Relaxed structures from a DFT study of interstitial Zn at the P core of the 30° Shockley partial in GaP (F-43m)

They can include metastable forms and reference structures, such as a clean host or a free molecule. Learned potentials proposed many of the starting structures, and made any amorphous part.

The defect in the dipole's cell (Ga288P288Zn, charge +1, net moment 1 μB), relaxed in r2SCAN:
577
Lattice="20.6184 -18.908 0.9328 19.5518 18.908 -0.8187 0 0 15.4207" pbc="T T T"
P 12.016 9.041 -0.343
Ga 27.623 9.847 -0.275
P 16.534 5.897 -0.173
Ga 25.439 6.684 -0.195
P 18.742 9.037 -0.157
P 25.413 9.041 -0.199
Ga 14.261 9.82 -0.225
Ga 20.97 9.821 -0.15
P 14.285 12.187 -0.202
P 21.073 2.745 -0.063
Ga 16.597 3.538 -0.107
Ga 23.286 3.536 -0.088
P 23.225 5.894 -0.142
Ga 18.766 6.677 -0.142
P 20.976 12.182 -0.118
Ga 16.528 12.967 -0.129
Ga 23.2 12.969 -0.145
P 23.237 15.333 -0.074
P 16.589 15.329 -0.048
Ga 18.832 16.131 -0.02
P 12.345 -0.406 0.13
Ga 14.553 0.396 0.061
Ga 21.188 0.388 0.051
Ga 25.833 -2.751 0.236
Ga 12.453 -2.775 0.27
P 28.169 -6.676 0.39
Ga 10.287 -5.962 0.448
P 10.26 -3.608 0.449
P 30.423 -3.456 0.393
Zn 9.177 -0.592 0.355
Ga 30.407 -5.849 0.483
P 8.063 -6.715 0.573
Ga 5.902 -2.777 0.694
Ga 32.692 -2.737 0.811
P 6.037 -0.396 0.834
Ga 3.834 0.41 0.908
P 39.627 -0.409 1.061
Ga 37.432 0.401 1.113
P 32.905 -0.377 1.193
P 4.065 2.768 1.15
Ga 6.325 3.546 1.218
P 6.385 5.908 1.315
Ga 33.193 3.624 1.427
P 33.207 5.965 1.47
Ga 8.641 6.656 1.498
P 10.978 2.706 1.642
P 30.972 2.915 1.622
Ga 28.756 6.739 1.61
P 28.743 9.084 1.63
Ga 10.894 9.85 1.56
Ga 13.217 3.531 1.74
P 13.162 5.892 1.663
P 26.559 5.911 1.726
Ga 15.402 6.677 1.74
P 15.386 9.04 1.717
Ga 24.298 9.814 1.738
P 17.726 2.748 1.841
P 24.405 2.75 1.844
Ga 26.604 3.553 1.777
P 19.885 5.89 1.794
Ga 22.107 6.674 1.785
P 22.078 9.032 1.774
Ga 17.623 9.821 1.768
P 17.638 12.183 1.8
P 24.291 12.17 1.771
Ga 19.87 12.971 1.819
P 28.92 -0.395 1.946
Ga 24.539 0.392 1.946
Ga 19.949 3.532 1.852
P 19.923 15.333 1.897
Ga 22.152 16.136 1.88
P 15.644 -0.399 2.017
P 22.332 -0.403 1.978
Ga 17.858 0.392 1.981
Ga 30.976 0.639 2.029
P 18.012 -16.14 2.114
Ga 20.237 -15.341 2.086
P 20.239 -3.542 2.108
Ga 15.77 -2.756 2.125
Ga 22.461 -2.76 2.113
Ga 11.321 0.413 2.122
P 20.297 -12.981 2.162
Ga 15.873 -12.173 2.215
Ga 22.529 -12.193 2.175
P 15.872 -9.82 2.24
P 22.552 -9.832 2.202
Ga 24.788 -9.053 2.247
Ga 18.093 -9.039 2.2
P 18.071 -6.683 2.184
P 24.782 -6.689 2.222
Ga 20.294 -5.9 2.172
P 13.559 -3.55 2.203
P 26.981 -3.536 2.206
Ga 13.609 -5.91 2.253
Ga 27.018 -5.904 2.292
Ga 29.219 -2.738 2.26
P 29.28 -9.87 2.392
Ga 11.414 -9.054 2.354
P 11.395 -6.699 2.375
P 31.532 -6.675 2.445
Ga 6.952 -5.962 2.526
Ga 9.178 -2.913 2.467
Ga 33.785 -5.924 2.648
P 6.958 -3.613 2.595
P 9.219 -0.567 2.574
P 33.836 -3.557 2.726
Ga 36.102 -2.784 2.819
P 2.754 -0.402 2.841
Ga 7.119 0.434 2.824
Ga 0.546 0.403 2.899
P 36.323 -0.42 3.02
Ga 34.148 0.393 3.095
P 7.463 2.754 3.161
P 34.258 2.767 3.315
Ga 32.099 6.733 3.413
Ga 9.76 3.45 3.491
Ga 29.859 3.705 3.547
P 9.768 5.838 3.464
P 29.86 6.024 3.538
P 12.014 9.04 3.515
Ga 12.01 6.66 3.565
Ga 14.257 9.823 3.633
Ga 27.63 9.832 3.58
P 14.363 2.737 3.707
P 27.712 2.772 3.705
P 16.531 5.891 3.683
P 23.228 5.893 3.711
Ga 18.763 6.674 3.715
Ga 25.442 6.686 3.66
P 18.74 9.033 3.698
P 25.415 9.04 3.656
Ga 20.968 9.818 3.706
P 14.277 12.193 3.657
P 20.974 12.18 3.738
Ga 16.521 12.968 3.729
Ga 23.198 12.967 3.715
P 21.076 2.745 3.788
Ga 16.595 3.533 3.751
Ga 23.286 3.535 3.765
P 16.574 15.332 3.815
P 23.237 15.33 3.789
Ga 18.815 16.131 3.836
P 19.005 -0.4 3.904
P 25.613 -0.407 3.912
Ga 21.211 0.388 3.891
Ga 27.79 0.404 3.854
P 21.333 -16.138 4.006
Ga 23.572 -15.342 4.02
P 16.902 -3.547 4.048
Ga 19.115 -2.757 4.023
Ga 14.553 0.388 3.959
Ga 16.92 -15.339 4.058
P 16.966 -12.978 4.127
P 23.64 -12.981 4.103
Ga 19.189 -12.19 4.097
P 19.203 -9.83 4.124
Ga 21.431 -9.047 4.126
P 21.415 -6.687 4.107
Ga 16.955 -5.904 4.111
Ga 23.646 -5.909 4.134
P 23.593 -3.549 4.063
Ga 12.463 -2.784 4.147
Ga 25.821 -2.761 4.099
P 12.348 -0.423 4.083
Ga 25.883 -12.202 4.17
P 25.914 -9.835 4.188
Ga 14.76 -9.046 4.176
P 14.738 -6.692 4.164
P 28.168 -6.676 4.247
P 12.543 -9.834 4.252
Ga 28.158 -9.056 4.294
Ga 10.289 -5.96 4.342
Ga 30.41 -5.86 4.34
P 30.433 -3.468 4.253
P 8.068 -6.727 4.433
P 10.275 -3.605 4.393
Ga 5.907 -2.789 4.562
Ga 32.713 -2.761 4.651
P 6.058 -0.418 4.732
Ga 3.859 0.408 4.792
P 39.578 -0.406 4.917
Ga 30.961 0.637 4.93
P 33.011 -0.412 5.007
Ga 37.378 0.403 4.986
P 4.067 2.769 5.012
Ga 6.324 3.553 5.084
P 6.384 5.913 5.176
Ga 33.198 3.619 5.263
P 33.208 5.96 5.321
P 30.982 2.9 5.425
Ga 8.639 6.662 5.354
Ga 10.893 9.853 5.416
P 10.941 2.664 5.501
P 13.15 5.869 5.519
Ga 28.75 6.737 5.493
P 28.745 9.077 5.496
Ga 13.195 3.499 5.596
Ga 26.592 3.555 5.627
P 19.889 5.891 5.648
P 26.552 5.91 5.583
Ga 15.392 6.665 5.594
Ga 22.11 6.673 5.639
P 15.381 9.03 5.57
P 22.078 9.029 5.629
Ga 17.618 9.813 5.623
Ga 24.298 9.809 5.595
P 24.289 12.164 5.628
P 17.739 2.748 5.694
P 24.395 2.748 5.7
Ga 19.957 3.534 5.706
P 17.634 12.176 5.653
Ga 19.864 12.966 5.672
P 19.91 15.328 5.747
Ga 22.134 16.134 5.731
P 22.308 -0.407 5.842
P 29.019 -0.365 5.762
Ga 17.912 0.394 5.824
Ga 24.505 0.39 5.824
Ga 20.225 -15.339 5.944
P 15.723 -0.41 5.852
P 17.997 -16.139 5.975
P 20.291 -12.979 6.018
Ga 22.523 -12.19 6.03
P 18.07 -6.685 6.04
Ga 20.293 -5.903 6.028
P 13.601 -3.579 6.048
P 20.236 -3.546 5.964
Ga 15.801 -2.769 5.977
Ga 22.456 -2.763 5.97
Ga 11.186 0.353 6.033
Ga 15.873 -12.175 6.069
P 15.871 -9.823 6.095
P 22.549 -9.829 6.058
Ga 18.092 -9.042 6.056
Ga 24.787 -9.049 6.105
P 24.783 -6.684 6.078
Ga 13.631 -5.935 6.104
Ga 27.022 -5.896 6.149
P 26.99 -3.526 6.061
Ga 29.23 -2.714 6.108
P 29.278 -9.866 6.248
Ga 11.43 -9.104 6.2
P 11.432 -6.768 6.208
P 31.529 -6.674 6.305
Ga 6.952 -5.974 6.382
Ga 9.164 -2.903 6.383
Ga 33.777 -5.912 6.51
P 6.95 -3.627 6.463
P 33.817 -3.542 6.601
Ga 36.079 -2.768 6.68
P 2.708 -0.402 6.677
Ga 0.52 0.408 6.734
Ga 7.068 0.407 6.719
P 36.231 -0.399 6.893
Ga 34.025 0.437 7.022
P 7.455 2.737 7.02
P 9.153 -0.605 7.061
P 34.226 2.795 7.185
Ga 9.755 3.458 7.345
P 9.764 5.842 7.317
Ga 32.097 6.711 7.277
Ga 29.873 3.602 7.405
P 29.873 5.952 7.386
Ga 12.009 6.66 7.417
P 12.013 9.039 7.368
Ga 27.623 9.828 7.437
P 16.536 5.895 7.536
Ga 25.438 6.677 7.52
P 25.412 9.032 7.512
Ga 14.257 9.821 7.484
P 14.279 12.189 7.507
P 14.38 2.738 7.553
P 21.077 2.744 7.647
P 27.698 2.775 7.552
Ga 16.605 3.538 7.6
Ga 23.288 3.534 7.626
P 23.224 5.891 7.569
Ga 18.766 6.675 7.568
P 18.739 9.034 7.554
Ga 20.966 9.816 7.561
P 20.966 12.175 7.593
Ga 16.521 12.967 7.579
Ga 23.187 12.96 7.567
P 23.206 15.319 7.639
P 25.652 -0.398 7.744
Ga 27.851 0.427 7.665
P 16.574 15.33 7.659
Ga 18.812 16.132 7.687
P 12.484 -0.451 7.834
P 19.003 -0.402 7.776
Ga 14.641 0.394 7.76
Ga 21.205 0.387 7.761
P 21.326 -16.136 7.859
Ga 16.9 -15.337 7.919
Ga 23.565 -15.335 7.873
P 16.908 -3.552 7.912
P 23.594 -3.545 7.917
Ga 19.12 -2.759 7.884
P 16.958 -12.977 7.986
P 23.636 -12.977 7.957
Ga 19.183 -12.19 7.954
Ga 25.881 -12.204 8.029
P 19.2 -9.83 7.981
P 25.913 -9.836 8.046
Ga 14.758 -9.057 8.036
Ga 21.428 -9.046 7.982
P 14.742 -6.703 8.027
P 21.415 -6.686 7.964
Ga 16.957 -5.909 7.971
Ga 23.646 -5.906 7.99
Ga 12.503 -2.817 7.981
Ga 25.822 -2.753 7.951
P 12.543 -9.853 8.118
P 28.165 -6.674 8.104
P 30.424 -3.458 8.111
Ga 28.156 -9.053 8.15
Ga 10.322 -6.073 8.158
Ga 30.405 -5.848 8.196
P 10.356 -3.758 8.165
P 8.072 -6.739 8.284
Ga 5.862 -2.792 8.406
Ga 32.691 -2.705 8.53
P 5.891 -0.415 8.558
Ga 3.741 0.427 8.643
P 39.582 -0.406 8.758
Ga 37.391 0.403 8.813
P 32.857 -0.355 8.92
P 4.051 2.774 8.868
Ga 6.326 3.537 8.94
P 6.382 5.901 9.034
Ga 33.162 3.61 9.153
P 33.202 5.954 9.192
Ga 8.637 6.66 9.209
P 9.215 -0.612 9.339
P 10.991 2.694 9.328
P 30.952 2.887 9.325
Ga 28.756 6.729 9.326
P 28.747 9.071 9.341
Ga 10.892 9.854 9.27
Ga 13.222 3.527 9.441
P 13.164 5.889 9.368
P 26.558 5.903 9.439
Ga 15.403 6.677 9.448
P 15.384 9.039 9.425
Ga 24.301 9.814 9.448
Ga 26.607 3.544 9.501
P 19.889 5.891 9.504
Ga 22.11 6.674 9.497
P 22.081 9.032 9.484
Ga 17.62 9.82 9.478
P 17.631 12.182 9.509
P 24.296 12.17 9.476
Ga 19.86 12.967 9.528
P 28.886 -0.394 9.615
P 17.736 2.749 9.55
P 24.405 2.747 9.558
Ga 19.956 3.534 9.563
P 19.9 15.329 9.605
Ga 22.122 16.13 9.586
P 15.701 -0.405 9.719
P 22.327 -0.404 9.698
Ga 11.317 0.369 9.679
Ga 17.898 0.394 9.694
Ga 24.532 0.389 9.666
P 17.994 -16.139 9.825
Ga 20.219 -15.337 9.796
P 20.239 -3.544 9.825
Ga 15.8 -2.764 9.835
Ga 22.46 -2.761 9.828
P 20.288 -12.978 9.873
Ga 15.866 -12.178 9.931
Ga 22.52 -12.191 9.886
P 22.546 -9.83 9.914
Ga 18.091 -9.043 9.915
P 18.071 -6.685 9.902
P 24.776 -6.689 9.934
Ga 20.294 -5.902 9.886
P 13.601 -3.577 9.912
P 26.971 -3.54 9.917
P 15.87 -9.825 9.957
Ga 24.782 -9.051 9.961
Ga 13.63 -5.935 9.962
Ga 27.012 -5.903 10.005
Ga 9.198 -2.907 10.011
Ga 29.2 -2.718 9.96
Ga 30.938 0.629 9.95
P 29.277 -9.867 10.103
Ga 11.431 -9.105 10.068
P 11.431 -6.768 10.08
P 31.531 -6.672 10.156
Ga 6.96 -5.959 10.225
P 6.974 -3.606 10.281
Ga 33.782 -5.915 10.358
P 33.833 -3.551 10.438
Ga 7.196 0.379 10.368
Ga 36.098 -2.779 10.532
P 2.662 -0.406 10.543
Ga 0.48 0.41 10.605
P 36.324 -0.419 10.734
Ga 34.139 0.367 10.822
P 7.504 2.701 10.852
P 34.246 2.754 11.032
Ga 32.097 6.732 11.139
Ga 9.788 3.45 11.18
P 9.775 5.838 11.165
P 12.016 9.043 11.222
Ga 29.883 3.703 11.264
P 29.86 6.023 11.253
Ga 12.016 6.664 11.269
Ga 14.259 9.826 11.341
Ga 27.631 9.83 11.287
P 14.37 2.745 11.407
P 27.729 2.759 11.417
P 16.535 5.895 11.391
P 23.23 5.892 11.424
Ga 18.766 6.676 11.423
Ga 25.445 6.684 11.372
P 18.741 9.035 11.408
P 25.416 9.039 11.365
Ga 20.968 9.819 11.414
P 14.278 12.194 11.365
P 20.973 12.18 11.444
Ga 16.52 12.969 11.441
Ga 23.196 12.967 11.416
P 21.078 2.745 11.503
Ga 16.6 3.536 11.456
Ga 23.29 3.533 11.48
P 16.573 15.332 11.527
P 23.232 15.329 11.481
P 19.005 -0.399 11.635
P 25.612 -0.406 11.628
Ga 14.552 0.394 11.605
Ga 21.213 0.389 11.617
Ga 27.801 0.378 11.558
Ga 18.812 16.131 11.551
P 21.317 -16.135 11.715
Ga 23.558 -15.334 11.729
Ga 19.117 -2.756 11.742
P 12.353 -0.429 11.655
Ga 16.9 -15.343 11.772
P 16.961 -12.981 11.842
P 23.634 -12.975 11.814
Ga 19.183 -12.191 11.811
P 19.2 -9.831 11.839
Ga 21.427 -9.047 11.839
P 21.413 -6.687 11.822
Ga 16.956 -5.902 11.829
Ga 23.643 -5.908 11.848
P 16.903 -3.544 11.773
P 23.59 -3.549 11.777
Ga 12.474 -2.788 11.821
Ga 25.817 -2.758 11.811
Ga 25.879 -12.201 11.881
P 25.914 -9.834 11.899
Ga 14.76 -9.045 11.896
P 14.74 -6.691 11.889
P 12.545 -9.835 11.986
Ga 28.158 -9.053 12.005
P 28.17 -6.672 11.956
Ga 10.295 -5.974 11.988
Ga 30.41 -5.842 12.047
P 10.287 -3.621 11.956
P 30.438 -3.45 11.955
P 8.071 -6.727 12.133
Ga 5.899 -2.785 12.241
P 6.019 -0.407 12.307
Ga 32.726 -2.741 12.371
Ga 3.824 0.41 12.433
Ga 31.006 0.626 12.439
P 39.574 -0.407 12.644
Ga 37.379 0.401 12.704
P 4.069 2.764 12.707
P 33.053 -0.415 12.766
Ga 6.338 3.529 12.763
P 6.39 5.896 12.874
Ga 33.187 3.618 12.978
P 33.211 5.961 13.041
P 30.993 2.871 13.138
Ga 8.644 6.653 13.057
Ga 10.893 9.854 13.124
P 10.984 2.711 13.189
P 13.164 5.893 13.225
Ga 28.755 6.744 13.204
P 28.744 9.087 13.209
Ga 13.221 3.532 13.3
Ga 26.607 3.551 13.329
P 26.558 5.91 13.295
Ga 15.404 6.678 13.303
Ga 22.109 6.673 13.349
P 15.388 9.04 13.279
P 22.079 9.031 13.338
Ga 17.624 9.82 13.333
Ga 24.299 9.813 13.302
P 24.29 12.169 13.331
P 17.73 2.749 13.406
P 24.405 2.749 13.415
Ga 19.952 3.532 13.418
P 19.887 5.891 13.358
P 17.64 12.181 13.363
Ga 19.871 12.97 13.382
Ga 22.152 16.135 13.435
P 9.115 -0.566 13.544
P 29.073 -0.343 13.459
Ga 17.867 0.394 13.539
Ga 24.52 0.391 13.544
P 19.924 15.332 13.456
P 15.655 -0.398 13.56
P 22.317 -0.404 13.567
Ga 11.259 0.394 13.558
P 17.995 -16.14 13.684
Ga 20.221 -15.339 13.655
P 20.291 -12.979 13.73
Ga 22.522 -12.189 13.743
Ga 20.292 -5.901 13.743
P 20.236 -3.543 13.683
Ga 15.776 -2.756 13.687
Ga 22.457 -2.76 13.686
Ga 15.872 -12.172 13.783
P 15.872 -9.819 13.814
P 22.551 -9.828 13.769
Ga 18.092 -9.039 13.771
Ga 24.788 -9.047 13.815
P 18.069 -6.682 13.758
P 24.786 -6.682 13.788
Ga 13.614 -5.912 13.815
P 13.567 -3.552 13.762
P 26.997 -3.523 13.767
Ga 29.231 -2.684 13.802
Ga 11.417 -9.059 13.917
P 11.401 -6.708 13.921
Ga 27.025 -5.891 13.856
Ga 9.162 -2.908 13.895
P 29.28 -9.872 13.956
P 31.53 -6.671 14.011
Ga 6.951 -5.964 14.08
P 6.951 -3.614 14.143
Ga 33.781 -5.918 14.222
P 33.828 -3.552 14.311
Ga 7.055 0.444 14.263
Ga 36.089 -2.771 14.397
P 2.753 -0.402 14.375
Ga 0.552 0.404 14.447
P 36.272 -0.405 14.627
Ga 34.078 0.432 14.715
P 7.472 2.741 14.717
P 34.242 2.79 14.89
Ga 9.776 3.452 15.042
P 9.771 5.838 15.026
Ga 32.094 6.735 14.982
Ga 29.891 3.602 15.083
P 29.879 5.956 15.1
Ga 12.014 6.662 15.127
P 14.367 2.747 15.267
P 27.715 2.779 15.265
Ga 27.899 0.432 15.352
P 18.976 -0.398 15.486
P 25.69 -0.394 15.464
P 21.336 -16.138 15.565
Ga 16.911 -15.337 15.631
Ga 23.575 -15.341 15.576
P 16.887 -3.54 15.623
P 23.603 -3.542 15.628
Ga 19.104 -2.755 15.595
P 16.965 -12.977 15.696
P 23.642 -12.981 15.664
Ga 19.188 -12.189 15.666
Ga 25.887 -12.208 15.728
P 19.205 -9.829 15.692
Ga 14.752 -9.041 15.747
Ga 21.433 -9.044 15.693
P 14.726 -6.684 15.739
P 21.42 -6.684 15.675
Ga 16.946 -5.899 15.682
Ga 23.651 -5.903 15.7
P 12.532 -9.821 15.832
P 25.916 -9.839 15.751
Ga 28.16 -9.057 15.858
